DFT results

## tetragonal CdInAlTe4 (I-4)
HISS+SOC results
lowest optical phonon at the zone centre (negative if imaginary): 52.18 cm⁻¹

## tetragonal Cd4HgO5 (I4/m)
MACE-MPA-0 (machine-learned potential) results
lowest optical phonon at the zone centre (negative if imaginary): 74.68 cm⁻¹

## hexagonal NbRuSi (P-6m2), +2% biaxial strain in the (10-10) plane
r2SCAN meta-GGA results
lowest optical phonon at the zone centre (negative if imaginary): 120.1 cm⁻¹

## Sr2NF (R-3m)
DFT (PBEsol) results
lowest optical phonon at the zone centre (negative if imaginary): 107.1 cm⁻¹
mean electronic relative permittivity: 4.757
mean linear thermal expansion coefficient at 300 K: 21.30 10⁻⁶/K
thermal expansion coefficient across the c axis at 300 K: 17.30 10⁻⁶/K
thermal expansion coefficient along the c axis at 300 K: 29.32 10⁻⁶/K
mean Grüneisen parameter at 300 K: 1.843

## V6IrGe (Pm-3)
DFT (PBEsol) results
lowest optical phonon at the zone centre (negative if imaginary): 145.3 cm⁻¹

## monoclinic K2ZnZrS4 (P2/m)
r2SCAN meta-GGA results
lowest optical phonon at the zone centre (negative if imaginary): -37.67 cm⁻¹

## B19 VPt, +0.8% uniaxial strain along [010]
MACE-MPA-0 (machine-learned potential) results
lowest optical phonon at the zone centre (negative if imaginary): 75.66 cm⁻¹

## tetragonal Al2GeS (I-42d), -1% biaxial strain in the (110) plane
r2SCAN meta-GGA results
lowest optical phonon at the zone centre (negative if imaginary): 102.2 cm⁻¹

## monoclinic AgAuCl4 (C2/c), -1% biaxial strain in the (001) plane
r2SCAN+D3(BJ) results
lowest optical phonon at the zone centre (negative if imaginary): 26.46 cm⁻¹

## rhombohedral B4Al3NP6 (R3m)
r2SCAN meta-GGA results
lowest optical phonon at the zone centre (negative if imaginary): 72.88 cm⁻¹

## monoclinic Sr2ZnCdO2Te2 (Cm)
r2SCAN meta-GGA results
lowest optical phonon at the zone centre (negative if imaginary): 33.66 cm⁻¹
mean electronic relative permittivity: 5.329
long-wavelength refractive index (mean over directions): 2.308

## cubic MgZrRu4 (F-43m)
MACE-MPA-0 (machine-learned potential) results
lowest optical phonon at the zone centre (negative if imaginary): -61.93 cm⁻¹

## tetragonal Ba2HfS2Se2 (I4/mmm), +2.4% biaxial strain in the (001) plane, other dimensions held
r2SCAN meta-GGA results
lowest optical phonon at the zone centre (negative if imaginary): 52.47 cm⁻¹

## Cu2CdSiSe4 (Pmn21), +6.75% shear strain between [100] and [001]
HSE06 hybrid DFT results
lowest optical phonon at the zone centre (negative if imaginary): 43.13 cm⁻¹

## CrB-type CaSi, -3% uniaxial strain along [100]
DFT (PBEsol) results
lowest optical phonon at the zone centre (negative if imaginary): 160.2 cm⁻¹
electron-phonon coupling constant λ: 0.259
electrons' mean free path at 300 K: 9.322 nm

## tetragonal Cd2GeSiAs4 (I-4)
DFT-LDA results
lowest optical phonon at the zone centre (negative if imaginary): 45.81 cm⁻¹

## tetragonal Al5P2AsN2 (I-4m2)
DFT (PBEsol) results
lowest optical phonon at the zone centre (negative if imaginary): 74.26 cm⁻¹
mean electronic relative permittivity: 8.198
long-wavelength refractive index (mean over directions): 2.863

## rhombohedral Ga3AlPAs3 (R3m), at 6 GPa
GFN1-xTB (tight binding) results
lowest optical phonon at the zone centre (negative if imaginary): 31.52 cm⁻¹

## tetragonal MoRuNi2 (I4/mmm)
PET-OMat-S (machine-learned potential) results
lowest optical phonon at the zone centre (negative if imaginary): 111.7 cm⁻¹

## trigonal AcScTeO6 (P312), +2% uniaxial strain along [0001]
r2SCAN meta-GGA results
lowest optical phonon at the zone centre (negative if imaginary): 100.5 cm⁻¹

## tetragonal Na2MgSiTe4 (I-42m), on the lattice of Na2MgSiSe4
vdW-DF2 results
lowest optical phonon at the zone centre (negative if imaginary): 69.35 cm⁻¹

## trigonal HfSeTe (P3m1), +3.6% uniaxial strain along [11-20], other dimensions held
rVV10 results
lowest optical phonon at the zone centre (negative if imaginary): 15.33 cm⁻¹

## trigonal Ti6CN5 (P-3m1)
HSE06 hybrid DFT results
lowest optical phonon at the zone centre (negative if imaginary): 131.5 cm⁻¹

## rhombohedral SbAsN6 (R3), +1% uniaxial strain along [11-20]
DFT (PBEsol) results
lowest optical phonon at the zone centre (negative if imaginary): 120.6 cm⁻¹

## cubic HfNbCr4 (F-43m), -1.5% biaxial strain in the (110) plane
DFT (PBEsol) results
lowest optical phonon at the zone centre (negative if imaginary): 173.0 cm⁻¹

## omega-Ti, -1.5% uniaxial strain along [0001]
HSEsol results
lowest optical phonon at the zone centre (negative if imaginary): 126.0 cm⁻¹

## B19 TiPt (Pmma), +3.38% shear strain between [100] and [010]
HSE06 hybrid DFT results
lowest optical phonon at the zone centre (negative if imaginary): 74.79 cm⁻¹

## rhombohedral SrIrCuZn (R3m)
PET-MAD-S 1.6 (machine-learned potential) results
lowest optical phonon at the zone centre (negative if imaginary): 64.87 cm⁻¹

## orthorhombic V2Mn3Al (Cmmm), -0.8% uniaxial strain along [100]
DFT (PBEsol) results
remark: doubtful
lowest optical phonon at the zone centre (negative if imaginary): 176.9 cm⁻¹

## InGa4As5 (Imm2)
r2SCAN meta-GGA results
lowest optical phonon at the zone centre (negative if imaginary): 55.41 cm⁻¹
mean lattice thermal conductivity at 300 K: 21.11 W/(m K)
mean lattice thermal conductivity at 300 K with a single isotope of each element: 21.33 W/(m K)

## rhombohedral Cs2Na2HgSb2 (R-3m)
HSE06 hybrid DFT results
lowest optical phonon at the zone centre (negative if imaginary): 19.78 cm⁻¹

## Sr2GaNbO6 (I4/m)
DFT (PBEsol) results
lowest optical phonon at the zone centre (negative if imaginary): 15.81 cm⁻¹
mean electronic relative permittivity: 4.818
long-wavelength refractive index (mean over directions): 2.195
birefringence (extraordinary less ordinary index): 0.013